crystal & case & method & remark & result \\
\hline
amorphous Al2O3 with 7.2 OH per nm² & reaction HfCl4 → HfCl3* + Cl*, 1.11 nm² cell, gas at 10 Pa & transition-state theory on ωB97M-V//r2SCAN+rVV10 & r2SCAN+rVV10 missed its lab check on sticking probabilities; includes a surface proton's move; one patch of a glass that a learned potential made; other bonds change too; the slab has a lower form & log10 of the rate constant of the reaction from the adsorbed state in s⁻¹ (250 °C) 11.0 \\
OH-terminated amorphous SiO2 (4.1 OH nm⁻²) & reaction [C6H6N]* + MoO2Cl2 → Cl* + [C6H6N]MoO2Cl at a full inhibitor layer of aniline (bound by aniline + OH* → C6H6N* + H2O; 3.4 per nm²), less one molecule per cell,, surface cell area 1.45 nm², p = 10 Pa & transition-state theory on HSE06-D3(BJ)//r2SCAN+rVV10 & not checked against measurements; one patch of a glass that a learned potential made; the slab has a lower form; with estimated vibrations & log10 of the rate constant of the reaction from the adsorbed state in s⁻¹ (400 °C) 0.9 \\
bare W(110) & reaction [C5H14NSi]* + SiH(NMe2)3 → NMe2* + [C5H14NSi]SiH(NMe2)2* (SiH(NMe2)3 = tris(dimethylamino)silane) at a full inhibitor layer of (dimethylamino)trimethylsilane (bound by SiMe3(NMe2) → SiC5H14N* + ½ H2; 2.0 per nm²), 1.48 nm² cell, gas at 10 Pa & transition-state theory on optB88-vdW//r2SCAN+rVV10 & not checked against measurements; from a constrained structure, not a true saddle; with estimated vibrations & log10 of the rate constant of the reaction from the adsorbed state in s⁻¹ (250 °C) -29.9 \\
TiN (100), bare & reaction benzotriazole → C6H4N3* + H* (by N-H scission, with the H going to the surface's N), surface cell area 1.16 nm², p = 10 Pa & transition-state theory on optB88-vdW//r2SCAN+rVV10 & r2SCAN+rVV10 missed its lab check on sticking probabilities; with estimated vibrations & log10 of the rate constant of the reaction from the adsorbed state in s⁻¹ (250 °C) 8.6 \\
bare Ru(0001) & reaction [C4H9S]* + Ru(cymene)(chd) → [C4H9S]Ru(cymene)* + chd (Ru(cymene)(chd) = (1,3-cyclohexadiene)(p-cymene)ruthenium) at a full inhibitor layer of butanethiol (bound by BuSH → C4H9S* + ½ H2; 5.7 per nm²), 1.57 nm² cell, gas at 10 Pa & transition-state theory on rev-vdW-DF2//r2SCAN+rVV10 & not checked against measurements; from a constrained structure, not a true saddle; with estimated vibrations & log10 of the rate constant of the reaction from the adsorbed state in s⁻¹ (250 °C) -65.9 \\
amorphous Si3N4, surface groups: 4.3 NH2/nm² + 4.3 NH/nm² & reaction [C5HF6O2]* + Hf(NMe2)4 → NMe2* + [C5HF6O2]Hf(NMe2)3 (Hf(NMe2)4 = tetrakis(dimethylamido)hafnium) at a full inhibitor layer of hexafluoroacetylacetone (enol) (bound by Hhfac + NH2* → C5HO2F6* + NH3; 1.7 per nm²), less one molecule per cell,, surface cell area 1.16 nm², p = 10 Pa & transition-state theory on rev-vdW-DF2//r2SCAN+rVV10 & not checked against measurements; from a constrained structure, not a true saddle; its edge-sharing tetrahedra may be unusually reactive; one patch of a glass that a learned potential made; the slab has a lower form; with estimated vibrations & log10 of the rate constant of the reaction from the adsorbed state in s⁻¹ (250 °C) -13.4 \\
OH-terminated amorphous HfO2 (6.7 OH nm⁻²) & reaction O-H* + Hf(NEtMe)4 → O-Hf(NEtMe)3* + HNEtMe (Hf(NEtMe)4 = tetrakis(ethylmethylamido)hafnium) at a full inhibitor layer of aniline (bound by aniline + OH* → C6H6N* + H2O; 4.2 per nm²), less one molecule per cell,, surface cell area 1.19 nm², p = 10 Pa & transition-state theory on rev-vdW-DF2//r2SCAN+rVV10 & not checked against measurements; a surface atom is drawn up, over an unknown barrier; an unconfirmed saddle; crowded by its periodic images; one patch of a glass that a learned potential made; with estimated vibrations & log10 of the rate constant of the reaction from the adsorbed state in s⁻¹ (250 °C) 2.6 \\
bare Cu(110) & reaction aniline → C6H6N* + H* (by C-H scission), 1.08 nm² cell, gas at 10 Pa & transition-state theory on optB88-vdW//r2SCAN+rVV10 & r2SCAN+rVV10 missed its lab check on sticking probabilities; with estimated vibrations & log10 of the rate constant of the reaction from the adsorbed state in s⁻¹ (250 °C) 1.2 \\